With r2SCAN+rVV10, we obtain for Zn₀.₇Sn₀.₁₈In₀.₁₂O₁.₂₄ glass (remark: a learned potential made the glass; this method failed its lab check; its conductivities tend to be low) a thermal conductivity (Allen-Feldman, 300 K) of 0.802 W/m·K and a 300 K thermal diffusivity of 0.300 mm²/s. Calculations on amorphous Al61Hf18Si14Zr7 oxide with r2SCAN+rVV10 (remark: a learned potential made the glass; this method failed its lab check; its conductivities tend to be low) yield a thermal conductivity (Allen-Feldman, 300 K) of 1.05 W/m·K and a 300 K thermal diffusivity of 0.428 mm²/s. With r2SCAN+rVV10, we obtain for Zr₀.₆₇Ta₀.₃₃O₂.₁₆₅ glass (remark: a learned potential made the glass; this method failed its lab check; its conductivities tend to be low) a thermal conductivity (Allen-Feldman, 300 K) of 0.916 W/m·K and a 300 K thermal diffusivity of 0.373 mm²/s. Calculations on Ge₀.₈₅Si₀.₁La₀.₀₅O₁.₉₇₅ glass with r2SCAN+rVV10 (remark: a learned potential made the glass; this method failed its lab check; its conductivities tend to be low) yield a thermal conductivity (Allen-Feldman, 300 K) of 0.604 W/m·K and a 300 K thermal diffusivity of 0.315 mm²/s. Calculations on As₄₃Se₂₅Te₃₂ glass with r2SCAN+rVV10 (remark: a learned potential made the glass; this method failed its lab check; its conductivities tend to be low) yield a thermal conductivity (Allen-Feldman, 300 K) of 0.132 W/m·K and a 300 K thermal diffusivity of 0.102 mm²/s. With r2SCAN+rVV10, we obtain for amorphous Ta63Ga37 oxide (remark: a learned potential made the glass; this method failed its lab check; its conductivities tend to be low) a thermal conductivity (Allen-Feldman, 300 K) of 0.635 W/m·K and a 300 K thermal diffusivity of 0.285 mm²/s. Calculations on Hf₀.₅₃Lu₀.₄₇O₁.₇₆₅ glass with r2SCAN+rVV10 (remark: a learned potential made the glass; this method failed its lab check; its conductivities tend to be low) yield a thermal conductivity (Allen-Feldman, 300 K) of 0.765 W/m·K and a 300 K thermal diffusivity of 0.312 mm²/s. With r2SCAN+rVV10, we obtain for Si₀.₆₅Ge₀.₁₅B₀.₁₁La₀.₀₉O₁.₉ glass (remark: a learned potential made the glass; this method failed its lab check; its conductivities tend to be low) a thermal conductivity (Allen-Feldman, 300 K) of 0.669 W/m·K and a 300 K thermal diffusivity of 0.389 mm²/s. Calculations on Sn₀.₆Al₀.₄O₁.₈ glass with r2SCAN+rVV10 (remark: a learned potential made the glass; this method failed its lab check; its conductivities tend to be low) yield a thermal conductivity (Allen-Feldman, 300 K) of 0.893 W/m·K and a 300 K thermal diffusivity of 0.356 mm²/s. Calculations on Si₀.₈₅Mg₀.₁₅O₁.₈₅ glass with r2SCAN+rVV10 (remark: a learned potential made the glass; this method failed its lab check; its conductivities tend to be low) yield a thermal conductivity (Allen-Feldman, 300 K) of 0.938 W/m·K and a 300 K thermal diffusivity of 0.541 mm²/s. Calculations on Sb₁₁Se₈₉ glass with r2SCAN+rVV10 (remark: a learned potential made the glass; this method failed its lab check; its conductivities tend to be low) yield a thermal conductivity (Allen-Feldman, 300 K) of 0.130 W/m·K and a 300 K thermal diffusivity of 0.101 mm²/s. Calculations on Ge₃₆Sb₃₂Te₃₂ glass with r2SCAN+rVV10 (remark: a learned potential made the glass; this method failed its lab check; its conductivities tend to be low) yield a thermal conductivity (Allen-Feldman, 300 K) of 0.160 W/m·K and a 300 K thermal diffusivity of 0.124 mm²/s. With r2SCAN+rVV10, we obtain for Si₀.₈₁Al₀.₁₉OxNy glass (N/(N+O) = 0.48) (remark: a learned potential made the glass; this method failed its lab check; its conductivities tend to be low) a thermal conductivity (Allen-Feldman, 300 K) of 1.20 W/m·K and a 300 K thermal diffusivity of 0.585 mm²/s. With r2SCAN+rVV10, we obtain for Hf₀.₇₅Nb₀.₂₅O₂.₁₂₅ glass (remark: a learned potential made the glass; this method failed its lab check; its conductivities tend to be low) a thermal conductivity (Allen-Feldman, 300 K) of 0.838 W/m·K and a 300 K thermal diffusivity of 0.332 mm²/s. With r2SCAN+rVV10, we obtain for As₂₈Ge₃₂Se₄₀ glass (remark: a learned potential made the glass; this method failed its lab check; its conductivities tend to be low) a thermal conductivity (Allen-Feldman, 300 K) of 0.177 W/m·K and a 300 K thermal diffusivity of 0.123 mm²/s. Calculations on C₀.₈₁H₀.₁₉ glass (density 3.125 g/cm³) with r2SCAN+rVV10 (remark: a learned potential made the glass; the glass is under strong stress; this method failed its lab check; its conductivities tend to be low) yield a thermal conductivity (Allen-Feldman, 300 K) of 2.17 W/m·K and a 300 K thermal diffusivity of 1.11 mm²/s. Calculations on amorphous Ge33As30Sb6Te31 with r2SCAN+rVV10 (remark: a learned potential made the glass; this method failed its lab check; its conductivities tend to be low) yield a thermal conductivity (Allen-Feldman, 300 K) of 0.175 W/m·K and a 300 K thermal diffusivity of 0.126 mm²/s. Calculations on Ti₀.₆₈La₀.₃₂O₁.₈₄ glass with r2SCAN+rVV10 (remark: a learned potential made the glass; this method failed its lab check; its conductivities tend to be low) yield a thermal conductivity (Allen-Feldman, 300 K) of 0.937 W/m·K and a 300 K thermal diffusivity of 0.377 mm²/s. Calculations on Si₀.₉₄B₀.₀₆OxNy glass (N/(N+O) = 0.82) with r2SCAN+rVV10 (remark: a learned potential made the glass; this method failed its lab check; its conductivities tend to be low) yield a thermal conductivity (Allen-Feldman, 300 K) of 1.36 W/m·K and a 300 K thermal diffusivity of 0.668 mm²/s. With r2SCAN+rVV10, we obtain for Ta₀.₅Ti₀.₄₂Nb₀.₀₈O₂.₂₉ glass (remark: a learned potential made the glass; this method failed its lab check; its conductivities tend to be low) a thermal conductivity (Allen-Feldman, 300 K) of 0.795 W/m·K and a 300 K thermal diffusivity of 0.343 mm²/s. With r2SCAN+rVV10, we obtain for amorphous In19Ge13Se68 (remark: a learned potential made the glass; this method failed its lab check; its conductivities tend to be low) a thermal conductivity (Allen-Feldman, 300 K) of 0.162 W/m·K and a 300 K thermal diffusivity of 0.119 mm²/s. Calculations on Hf₀.₇₄Mg₀.₁₉Al₀.₀₇OxNy glass (N/(N+O) = 0.48) with r2SCAN+rVV10 (remark: a learned potential made the glass; this method failed its lab check; its conductivities tend to be low) yield a thermal conductivity (Allen-Feldman, 300 K) of 0.769 W/m·K and a 300 K thermal diffusivity of 0.314 mm²/s. Calculations on Zn₀.₆₉In₀.₂₄W₀.₀₇O₁.₂₆ glass with r2SCAN+rVV10 (remark: a learned potential made the glass; this method failed its lab check; its conductivities tend to be low) yield a thermal conductivity (Allen-Feldman, 300 K) of 0.726 W/m·K and a 300 K thermal diffusivity of 0.278 mm²/s. Calculations on Si₀.₅₈Al₀.₃₃Sr₀.₀₉OxNy glass (N/(N+O) = 0.5) with r2SCAN+rVV10 (remark: a learned potential made the glass; this method failed its lab check; its conductivities tend to be low) yield a thermal conductivity (Allen-Feldman, 300 K) of 1.09 W/m·K and a 300 K thermal diffusivity of 0.524 mm²/s. Calculations on Al₀.₅₃B₀.₂₆Na₀.₁₂Si₀.₀₉O₁.₄₂₅ glass with r2SCAN+rVV10 (remark: a learned potential made the glass; this method failed its lab check; its conductivities tend to be low) yield a thermal conductivity (Allen-Feldman, 300 K) of 0.920 W/m·K and a 300 K thermal diffusivity of 0.434 mm²/s. Calculations on Zn₀.₆₉W₀.₁₉Ge₀.₁₂O₁.₅ glass with r2SCAN+rVV10 (remark: a learned potential made the glass; this method failed its lab check; its conductivities tend to be low) yield a thermal conductivity (Allen-Feldman, 300 K) of 0.617 W/m·K and a 300 K thermal diffusivity of 0.250 mm²/s. Calculations on amorphous Hf58Si27Al15 oxide with r2SCAN+rVV10 (remark: a learned potential made the glass; this method failed its lab check; its conductivities tend to be low) yield a thermal conductivity (Allen-Feldman, 300 K) of 0.696 W/m·K and a 300 K thermal diffusivity of 0.307 mm²/s. Calculations on amorphous Hf46Zr29Ba25 oxide with r2SCAN+rVV10 (remark: a learned potential made the glass; this method failed its lab check; its conductivities tend to be low) yield a thermal conductivity (Allen-Feldman, 300 K) of 0.653 W/m·K and a 300 K thermal diffusivity of 0.301 mm²/s. With r2SCAN+rVV10, we obtain for Hf₀.₆₅Pb₀.₂₅Si₀.₁O₁.₇₅ glass (remark: a learned potential made the glass; this method failed its lab check; its conductivities tend to be low) a thermal conductivity (Allen-Feldman, 300 K) of 0.602 W/m·K and a 300 K thermal diffusivity of 0.269 mm²/s. Calculations on Si₀.₄₅H₀.₃₉C₀.₁₆ glass (density 2.186 g/cm³) with r2SCAN+rVV10 (remark: a learned potential made the glass; the alloy has partly unmixed; this method failed its lab check; its conductivities tend to be low) yield a thermal conductivity (Allen-Feldman, 300 K) of 0.583 W/m·K and a 300 K thermal diffusivity of 0.302 mm²/s. Calculations on an amorphous solid of 22.8% PbO, 5.8% Bi2O3, 13.0% Al2O3, 58.5% SiO2 by moles with r2SCAN+rVV10 (remark: a learned potential made the glass; this method failed its lab check; its conductivities tend to be low) yield a thermal conductivity (Allen-Feldman, 300 K) of 0.609 W/m·K and a 300 K thermal diffusivity of 0.327 mm²/s. With r2SCAN+rVV10, we obtain for amorphous Al88Ti12 oxide (remark: a learned potential made the glass; this method failed its lab check; its conductivities tend to be low) a thermal conductivity (Allen-Feldman, 300 K) of 1.52 W/m·K and a 300 K thermal diffusivity of 0.605 mm²/s.